rock-salt GaTe [Fm-3m], point defect In(Ga), 1-in-27 replacement
functional: r2SCAN
remark: doubtful
density of electronic states g(E) within roughly 0.4 eV on either side of the Fermi level: 0.456 states/eV per atom

HfNb2VC4 [I4/mmm], neutral Hf vacancy, 32-atom cell
functional: r2SCAN
density of electronic states g(E) within roughly 0.4 eV on either side of the Fermi level: 0.341 states/eV per atom

Y6PdCu5 (010) [Cmmm], 14.6 Å thick
functional: r2SCAN
vacuum work function: 3.2 eV

TiRu2Ge, (110) film, about 8 Å thick, with Pb for the outermost Ge
functional: HSE06
vacuum work function: 4.1 eV

YCuS2 [P2_1/c], point defect Zr(Y), 1-in-8 replacement
functional: r2SCAN+D3(BJ)-ATM
calculated largest gap near EF: 1.138 eV
calculated HOMO-LUMO energy gap ΔEHL: 0.178 eV

NaAuPbSe2 [P-1], point defect Se(i)^{0}, 30 atoms per supercell
functional: B3LYP
calculated largest gap near EF: 2.056 eV
calculated HOMO-LUMO energy gap ΔEHL: 2.056 eV

ZrCd (101) [P4/nmm], 8.7 Å thick
functional: HSE06
density of electronic states g(E) within roughly 0.2 eV on either side of the Fermi level: 0.716 states/eV per atom

IrCu7 [Fm-3m], point defect C(i)^{0}, 32 atoms per supercell
functional: HSE06
density of electronic states g(E) within roughly 0.4 eV on either side of the Fermi level: 0.215 states/eV per atom